Simulation summary

Formula, Symmetry, System, Functional, Result
CuPt-ordered Ga0.5Al0.5As, -, +3.6% biaxial strain in the (0001) plane, SCAN, volume per atom 24 Å³ per atom
hexagonal GdTlZn, #194, -, r2SCAN, calculated energy band gap 0.0 eV
W2Mo2GeSi7, P4mm, -2.4% biaxial strain in the (001) plane, revTPSS, density of states within about 0.4 eV of the Fermi energy 0.136 states/eV per atom
YScIn2N4, Cm, -, PBE, m_e* 0.15 m_e
zinc-blende hafnium(IV) carbide, -, -, r2SCAN, volume per atom 16 Å³ per atom
AlB2N3, C2/m, at 1.5 GPa, rev-vdW-DF2, volume per atom 10 Å³ per atom
monoclinic Al6Sn, #12, -, PET-OMat-S (machine-learned potential), volume per atom 19 Å³ per atom
trigonal ordered In0.25Ga0.75S, #156, on the lattice of InGa3Se4, r²SCAN+D3(BJ), harmonic mean of the directional hole effective masses 0.719 m_e